Simulation summary

Within r2SCAN, Ti6MnGa2 (P-62m) is found to have a net magnetization of 0.00 μB per atom.
Y4Co3 (P-3) was studied in r2SCAN, where its net magnetization equals 0.00 μB per atom. As measured, Y4Co3 (phase not stated) has a saturation moment per atom of 0.013 μB (4.2 K, crystalline compound).
K4PdPu3O12 (Im-3m) was studied in r2SCAN+U, where its net magnetization equals 0.40 μB per atom.
Within r2SCAN+U, Rb5Ce2F12 (C2/m) is found to have a net magnetization of 0.05 μB per atom.
Within r2SCAN+U, PbInMoF6 (P-31c) is found to have a net magnetization of 0.33 μB per atom.
Within r2SCAN+rVV10, Tl3Y2NpTe6 (C2/m) is found to have a net magnetization of 0.00 μB per atom.
Within r2SCAN, RhPt (Pmmn) is found to have a net magnetization of 0.12 μB per atom.
Within r2SCAN, Sc7Cl10 (heptascandium decachloride) (C2/m) is found to have a net magnetization of 0.03 μB per atom.
Ni2Ir (Cm) was studied in r2SCAN, where its net magnetization equals 0.76 μB per atom.
Within r2SCAN+rVV10, RbAgNpTe3 (Cmcm) is found to have a net magnetization of 0.00 μB per atom.
Within r2SCAN, Nb2Co2Zn (Immm) is found to have a net magnetization of 0.00 μB per atom.
C8H8N6NiS2 (P2_1/c) was studied in r2SCAN+rVV10, where its net magnetization equals 0.08 μB per atom.
Within r2SCAN+U+rVV10, K3Co2Cl8 (P-1) is found to have a net magnetization of 0.00 μB per atom.
MgV3O8 (C2/c) was studied in r2SCAN+U, where its net magnetization equals 0.00 μB per atom.
EuNb8O14 (Pbam) was studied in r2SCAN, where its net magnetization equals 0.30 μB per atom.
EuMg2Si2 (I4/mmm) was studied in r2SCAN, where its net magnetization equals 1.44 μB per atom.
ZnGaCr4Se8 (F-43m) was studied in r2SCAN, where its net magnetization equals 0.91 μB per atom.
C8H7CuF3N4O4S (Cc) was studied in r2SCAN+rVV10, where its net magnetization equals 0.00 μB per atom.
orthorhombic yttrium orthochromite was studied in r2SCAN+U, where its net magnetization equals 0.00 μB per atom.
Within r2SCAN, K2Rh3S4 (Fmmm) is found to have a net magnetization of 0.00 μB per atom.
Rb2NpPuS4 (P2/m) was studied in r2SCAN+rVV10, where its net magnetization equals 1.12 μB per atom.
Within r2SCAN+U+rVV10, CsRbNiI4 (P2_1/m) is found to have a net magnetization of 0.00 μB per atom.
CaCr2B6 (Immm) was studied in r2SCAN, where its net magnetization equals 0.00 μB per atom.
MnO2 (manganese(IV) oxide) (P4_2/m) was studied in r2SCAN+U, where its net magnetization equals 0.00 μB per atom.
Within r2SCAN, Ba6Mn5OS15 (C222_1) is found to have a net magnetization of 0.00 μB per atom.
CrIrO4 (P2/c) was studied in r2SCAN+U, where its net magnetization equals 0.17 μB per atom.
Y2GaAl (P21/m) was studied in r2SCAN, where its net magnetization equals 0.13 μB per atom.
Within r2SCAN, SrPb2OsO6 (P2_1/c) is found to have a net magnetization of 0.20 μB per atom.
Within r2SCAN, Cr2TiTe4 (Cm) is found to have a net magnetization of 1.14 μB per atom.
Na3Cd2TcO6 (C2/m) was studied in r2SCAN, where its net magnetization equals 0.00 μB per atom.
Within r2SCAN, LaCoIr (C2/m) is found to have a net magnetization of 0.00 μB per atom.
Within r2SCAN, Mg3IrO6 (R-3) is found to have a net magnetization of 0.00 μB per atom.